Computed values

At the r²SCAN level, ZrMnPd6 (P4/mmm) shows a crystal density of 10.52 g/cm^3, an energy relative to competing phases of 1 meV per atom, an E_coh per atom of 4.80 eV/atom and a density of states at the Fermi energy of 0.58 per eV per atom.
At the r²SCAN+U level, Na2Mn3O7 (P-1) shows a crystal density of 3.91 g/cm^3 and an energy relative to competing phases of -57 meV per atom.
At the r²SCAN level, MnNiSi (Pnma) shows a crystal density of 6.56 g/cm^3, an energy relative to competing phases of -70 meV per atom, an E_coh per atom of 4.71 eV/atom and a density of states at the Fermi energy of 0.24 per eV per atom.
At the r²SCAN+rVV10 level, Mg5O(OH)8 (P-3m1) shows a crystal density of 2.58 g/cm^3, an energy relative to competing phases of 10 meV per atom and an E_coh per atom of 4.43 eV/atom.
At the r²SCAN level, Nb3AlC2 (P63/mmc) shows a crystal density of 6.79 g/cm^3, an energy relative to competing phases of 1 meV per atom, an E_coh per atom of 6.98 eV/atom and a density of states at the Fermi energy of 0.24 per eV per atom.
At the r²SCAN level, SrGa2S4 (strontium thiogallate) (Cccm) shows a crystal density of 3.53 g/cm^3, an energy relative to competing phases of 14 meV per atom and an E_coh per atom of 4.10 eV/atom.
According to r²SCAN, Ba2CuO3 (Immm) has a crystal density of 6.28 g/cm^3, an energy relative to competing phases of -26 meV per atom and an E_coh per atom of 4.94 eV/atom.
According to r²SCAN, HgGa4As4S (R3m) has a crystal density of 5.78 g/cm^3, an energy relative to competing phases of 13 meV per atom and an E_coh per atom of 3.05 eV/atom.
According to r²SCAN, UMoSi (Pnma) has a crystal density of 11.44 g/cm^3, an energy relative to competing phases of -26 meV per atom, an E_coh per atom of 5.65 eV/atom and a density of states at the Fermi energy of 0.76 per eV per atom.
According to r²SCAN, ordered CuIn0.5Ga0.5O2 (P-3m1) has a crystal density of 6.34 g/cm^3, an energy relative to competing phases of 64 meV per atom and an E_coh per atom of 4.39 eV/atom.
According to r²SCAN+rVV10, Cu2MgSiSe3S (Pmn21) has a crystal density of 4.47 g/cm^3, an energy relative to competing phases of 22 meV per atom and an E_coh per atom of 3.94 eV/atom.
According to r²SCAN, TiSn4O10 (P-1) has a crystal density of 6.42 g/cm^3, an energy relative to competing phases of 21 meV per atom and an E_coh per atom of 5.18 eV/atom.